First-principles data

1. a 6-atom Rh cluster on bare β-Mo2N(001), lowest form found, unreacted with the surface: RPBE (remark: the same calculation in r2SCAN+rVV10 missed its lab check; rests on an intact structure that is metastable against reacting with the surface) energy to split into adsorbed clusters of 4 and 2 atoms 0.42 eV, energy to split into adsorbed clusters of 3 and 3 atoms 0.41 eV
2. bare Ru(0001) surface, Si atom (bonded to H and 3 C) of intact adsorbed SiHMe3, adsorbed at a surface density of 0.99 × 10¹⁴ per cm²: RPBE ΔSCF on r²SCAN+rVV10 geometries (remark: not checked against measurements; at best metastable, as a reacted form is lower) core-level Si 2p3/2 binding-energy shift (relative to Si bonded to H and 3 C in gaseous SiHMe3, after adding the adsorbate-free surface's work function) -0.90 eV
3. gaseous SnCl2I2, name: dichlorodiiodotin: ωB97M-V//ωB97X-D3(BJ) I 5p share of the extra electron's orbital in the relaxed anion 48 %, Sn 5s share of the extra electron's orbital in the relaxed anion 30 %, Cl 3p share of the extra electron's orbital in the relaxed anion 11 %, Sn 5p share of the extra electron's orbital in the relaxed anion 7 %, root-mean-square radius of the extra electron's orbital in the relaxed anion 2.8 Å
4. bare Mo(110) surface, surface Mo atom (bonded to 10 Mo, and to S of the adsorbate; level with the adsorbate-free surface's top heavy atom) beside reacted SF6 (split into S (on Mo) and 6 × F (on Mo)), adsorbed at a surface density of 0.89 × 10¹⁴ per cm²: r²SCAN on r²SCAN+rVV10 geometries (remark: other products may be lower) Bader charge of Mo (ground state) 0.24 e, Bader charge of Mo (with the core hole, counting its charge) -0.22 e